Calculated properties

## single N-for-O substitution in an amorphous oxide with cation composition In:Ga:Zn = 1:4:1, at an O site originally bonded to Ga at 1.81 Å, Ga at 1.87 Å, Zn at 1.94 Å
HISS results
remark: a learned potential made the glass; not checked against measurements, and a related check on crystals missed; one site in one model
reaction energy of filling the O vacancy (negative if favourable) (from ½N2, charge 0 when empty and -1 when filled, Fermi level at the conduction band minimum): -0.69 eV
reaction energy of filling the O vacancy (negative if favourable) (from ½N2, charge +2 when empty and -1 when filled, Fermi level at the conduction band minimum): -1.71 eV

## N on O's site in amorphous InGaZnO4, at an O site originally bonded to Ga at 1.82 Å, In at 2.10 Å, In at 2.11 Å
HSE06 (relaxed in HSE06) results
remark: a learned potential made the glass; not checked against measurements, and a related check on crystals missed; one site in one model
reaction energy of filling the O vacancy (negative if favourable) (from ½N2, charge 0 when empty and -1 when filled, Fermi level at the conduction band minimum): 0.77 eV
reaction energy of filling the O vacancy (negative if favourable) (from ½N2, charge +2 when empty and -1 when filled, Fermi level at the conduction band minimum): 0.42 eV